Computed values

Task: estimate the SevenNet-0 (machine-learned potential) result for Li$_{2}$NbBiO$_{6}$ in R$\bar{3}$ (superlattice, 1/1 stacking).
Answer: bulk elastic modulus 93 GPa

Task: estimate the MACE-MPA-0 (machine-learned potential) result for W$_{6}$ReMo in Pmmm (superlattice, 2/2 stacking).
Answer: bulk elastic modulus 307 GPa

Task: estimate the SevenNet-l3i5 (machine-learned potential) result for TiVGe$_{2}$Si$_{2}$ in P2 (superlattice, 2/2 stacking).
Answer: bulk elastic modulus 141 GPa

Q: What does PET-OMat-S (machine-learned potential) give for BaNiPdAs2 in P21/m (1 + 1 superlattice)?
A: The bulk elastic modulus is 51 GPa.

Q: What does GFN1-xTB (tight binding) give for Ga2AsP in P-4m2 (3 + 3 superlattice)?
A: The bulk elastic modulus is 63 GPa.

Task: estimate the PET-OMat-S (machine-learned potential) result for HfGeSi in F222.
Answer: bulk elastic modulus 124 GPa

Q: What does MACE-MPA-0 (machine-learned potential) give for V6NiSi in P-4m2 (2 + 2 superlattice)?
A: The bulk elastic modulus is 166 GPa.

Q: What does PET-MAD-S 1.6 (machine-learned potential) give for ordered Cd$_{0.5}$Zn$_{0.25}$Hg$_{0.25}$Se$_{0.5}$Te$_{0.5}$ in Pc (superlattice, 2/2 stacking)?
A: The bulk elastic modulus is 44 GPa.

In the lab, AlAs (F-43m) shows a bulk modulus of 77.2 GPa.
Task: estimate the PBEsol result for wurtzite AlAs in P63mc.
Answer: bulk elastic modulus 72 GPa

Task: estimate the PBEsol result for ordered In$_{0.5}$Al$_{0.5}$Sb$_{0.25}$As$_{0.25}$P$_{0.5}$ in Pmm2 (superlattice, 1/1 stacking).
Answer: bulk elastic modulus 65 GPa

Task: estimate the PBEsol result for HfBiZn in P4/mmm (1 + 1 superlattice).
Answer: bulk elastic modulus 61 GPa

Task: estimate the MACE-MPA-0+D3(BJ) (machine-learned potential) result for ordered Zr$_{0.5}$Ti$_{0.5}$Cl$_{4}$ in P$\bar{1}$ (superlattice, 2/2 stacking).
Answer: bulk elastic modulus 14 GPa

Task: estimate the PET-OMat-S (machine-learned potential) result for Cu$_{3}$Se$_{2}$ in P4mm.
Answer: bulk elastic modulus 73 GPa

Q: What does RPBE give for BaAuBi in P6$_{3}$/mmc?
A: The bulk elastic modulus is 37 GPa.

Q: What does PET-OMat-S (machine-learned potential) give for HfCoNi in P$\bar{4}$m2 (superlattice, 2/2 stacking)?
A: The bulk elastic modulus is 170 GPa.

Task: estimate the SevenNet-l3i5 (machine-learned potential) result for ordered AlAs$_{0.5}$P$_{0.5}$ in R3m.
Answer: bulk elastic modulus 77 GPa

Q: What does PET-OMat-S (machine-learned potential) give for FeCo$_{2}$BSn in P4/mmm?
A: The bulk elastic modulus is 174 GPa.

Q: What does SevenNet-0 (machine-learned potential) give for ordered Ta$_{0.5}$Nb$_{0.5}$As$_{0.5}$P$_{0.5}$ in Cm (superlattice, 1/1 stacking)?
A: The bulk elastic modulus is 174 GPa.

Q: What does EAM (force field) give for ordered Zr$_{0.5}$Ti$_{0.5}$TaW in Pmma (superlattice, 1/1 stacking)?
A: The bulk elastic modulus is 185 GPa.

Task: estimate the SevenNet-l3i5 (machine-learned potential) result for ordered Rb$_{2}$K$_{0.5}$Na$_{0.5}$AuO in P4/mmm (superlattice, 1/1 stacking).
Answer: bulk elastic modulus 16 GPa

Q: What does SevenNet-l3i5 (machine-learned potential) give for Na6ZnAlSn in C2/m (2 + 2 superlattice)?
A: The bulk elastic modulus is 17 GPa.

Q: What does PET-MAD-S 1.6 (machine-learned potential) give for HfZrCN in P$\bar{6}$m2 (superlattice, 2/2 stacking)?
A: The bulk elastic modulus is 213 GPa.

Task: estimate the PBE result for BaCaNCl in R3m.
Answer: bulk elastic modulus 47 GPa

Task: estimate the rev-vdW-DF2 result for ordered W$_{0.5}$Mo$_{0.5}$Se$_{2}$ in P$\bar{6}$m2.
Answer: bulk elastic modulus 47 GPa

Q: What does PET-OMat-S (machine-learned potential) give for FeCoB$_{2}$ in Pmn2$_{1}$?
A: The bulk elastic modulus is 276 GPa.

Q: What does PET-OMAD-S (machine-learned potential) give for InGaSe2 in Pmn21?
A: The bulk elastic modulus is 29 GPa.

Q: What does MACE-MPA-0+D3(BJ) (machine-learned potential) give for ordered Hf$_{0.5}$Zr$_{0.5}$Cl$_{4}$ in P2 (superlattice, 1/1 stacking)?
A: The bulk elastic modulus is 14 GPa.

Q: What does PET-OMat-S (machine-learned potential) give for MnCoNi in I4mm?
A: The bulk elastic modulus is 95 GPa.

Q: What does MACE-MPA-0 (machine-learned potential) give for NiRuGeSi in P1 (superlattice, 2/2 stacking)?
A: The bulk elastic modulus is 172 GPa.

Task: estimate the MACE-MPA-0 (machine-learned potential) result for ordered AgAl$_{0.5}$In$_{0.5}$Te$_{2}$ in P222$_{1}$ (superlattice, 2/2 stacking).
Answer: bulk elastic modulus 37 GPa

Q: What does PET-OMat-S (machine-learned potential) give for TaVNb$_{2}$N$_{4}$ in Pmm2 (superlattice, 1/1 stacking)?
A: The bulk elastic modulus is 324 GPa.

Task: estimate the PET-OMAD-S (machine-learned potential) result for HfMoCN in P$\bar{3}$m1 (superlattice, 2/2 stacking).
Answer: bulk elastic modulus 275 GPa